Nb3Ru (Cmcm, no. 63) ((001) biaxial strain, ε = +1%) was studied in DFT-PBEsol, where its density of states N(E) averaged over approximately E_F ± 0.2 eV equals 0.604 states/eV per atom, its E_strain equals 2.880 meV per atom and its mean biaxial stress (tension positive) equals 3.098 GPa.
InAlB2P4 (P3m1, no. 156) ((0001) biaxial strain, ε = -3%) was studied in DFT-PBEsol, where its calculated energy gap equals 0.00 eV.
Al5PAs2Sb2 (I-4m2, no. 119) (in the unit cell of Ga5PAs2Sb2) was studied in DFT-PBEsol, where its c13 equals 54.68 GPa, its c33 equals 100.6 GPa, its c44 equals 44.75 GPa, its ν (Hill average) equals 0.287, its polycrystalline longitudinal sound velocity equals 5.556 km s⁻¹ and its transverse wave speed c_T in a polycrystalline solid equals 3.038 km s⁻¹.
CdHgSSe (P2221, no. 17) was studied in PET-OMat-S (machine-learned potential), where its volume per atom equals 28.4 Å³ per atom.